First-principles data

[DFT-HSE06] MgLa2Si2 in P4/mbm, No. 127, point defect Ce(La), 1-in-12 replacement (remark: doubtful: the reference from which the result counts may be unsound): energy of substitution = -0.59 eV
[DFT-r2SCAN] La5Zn2Sn in I4/mcm, Cu substituting for Zn, 1 in 8: energy of substitution = 0.40 eV
[DFT-PBEsol] ScInGa2O6 in Cm, No. 8, point defect N(O) (next to 3 Ga), 1-in-18 replacement: energy of substitution = 4.48 eV
[DFT-PBEsol] rock-salt BaPo, point defect Cs(Ba), 1-in-16 replacement: energy of substitution = 2.58 eV
[DFT (LDA)] InGa3P2As2 in Amm2, Sn substituting for As, 1 in 8 (remark: doubtful: it includes the strain energy of another functional's geometry): energy of substitution = 1.54 eV
[r2SCAN+rVV10] IrCoPt in I4mm, No. 107, point defect Ni(Ir), 1-in-18 replacement (remark: doubtful: it includes the strain energy of another functional's geometry): energy of substitution = -0.18 eV
[r2SCAN+D3(BJ)-ATM] Y3AuAl3Ge2 in P31m, No. 157, point defect Lu(Y), 1-in-9 replacement: energy of substitution = 0.22 eV
[DFT-HSE06] CaLa2HfO6 in R3, No. 146, vanadium atom occupying a Hf lattice site, 1-in-4 replacement (remark: doubtful: two programs disagree under PBEsol): energy of substitution = 3.21 eV
[DFT-HSE06] UReB4 in Cmmm, No. 65, point defect Hf(U), 1-in-4 replacement: energy of substitution = 0.00 eV
[rMS-RPBEl] Ba2TaRuO6 in Cmmm, No. 65, point defect Cl(O) (next to 2 Ru), 1-in-18 replacement (remark: doubtful: it includes the strain energy of another functional's geometry): energy of substitution = 2.11 eV
[PET-OMat-S (machine-learned potential)] PtNi2Cu5 in Pbam, No. 55, point defect Zn(Pt), 1-in-4 replacement: energy of substitution = -0.21 eV
[PET-OMat-S (machine-learned potential)] MnAgIn2Te4 in I-42m, No. 121, point defect Re(Mn), 1-in-4 replacement: energy of substitution = 2.86 eV
[DFT-r2SCAN] In5AlN5As in P1, No. 1, point defect Ga(In) (site 3 of 5), 1-in-10 replacement: energy of substitution = -0.04 eV
[SevenNet-l3i5 (machine-learned potential)] Cd2HgSe3 in I-4m2, No. 119, point defect Cl(Se) (next to 4 Cd), 1-in-15 replacement: energy of substitution = -0.52 eV
[r2SCAN+rVV10] Zn2SnSiP4 in I-4, Ge substituting for Si, 1 in 5: energy of substitution = 0.46 eV
[r2SCAN+D3(BJ)] Hf2ZrNb2S10 in P3m1, No. 156, point defect Ta(Nb) (site 1 of 2), 1-in-6 replacement: energy of substitution = -0.06 eV
[DFT-HSE06] Sc4Sb3Se in Pmm2, No. 25, point defect S(Se), 1-in-4 replacement: energy of substitution = -0.02 eV
[r2SCAN+rVV10] La2MoO6 in P21/c, No. 14, point defect Cr(Mo), 1-in-4 replacement: energy of substitution = 2.41 eV
[DFT-r2SCAN] Zr2TiCN2 in P3m1, No. 156, point defect Ta(Zr) (next to 3 C and 3 N), 1-in-8 replacement: energy of substitution = 1.14 eV
[MACE-MPA-0 (machine-learned potential)] Cr3Ir in Pm-3n, Ru substituting for Cr, 1 in 24: energy of substitution = 0.23 eV
[DFT-r2SCAN] zircon-type ZrSiO4, point defect W(Si), 1-in-6 replacement (remark: doubtful: two programs disagree under PBEsol): energy of substitution = 6.35 eV
[DFT-HSE06] beta-PbO2 in P42/mnm, W substituting for Pb, 1 in 8 (remark: doubtful: it includes the strain energy of another functional's geometry): energy of substitution = -4.91 eV
[DFT-HSE06] M'-GdTaO4, point defect Ir(Ta), 1-in-4 replacement: energy of substitution = 9.45 eV
[r2SCAN+SOC] La8SnBi4Te3 in R-3m, No. 166, point defect In(Bi) (site 1 of 2), 1-in-8 replacement (remark: doubtful: it includes the strain energy of another functional's geometry): energy of substitution = 1.69 eV